First-principles data

ordered LiAl0.25Ga0.75Se2 (I-4m2); LDA (remark: doubtful: it includes the strain energy of another functional's geometry); ΔE_mix vs. P-4m2 LiGaSe2 and P-4m2 LiAlSe2: 0.382 meV per atom